Computed values

rev-vdW-DF2 gives CCN adsorbed on Si-terminated TaSi2(10-12) (remark: this method missed its lab check; the surface itself rearranges) a formation energy (against CH4(g), NH3(g) and H2(g)) of 3.07 eV.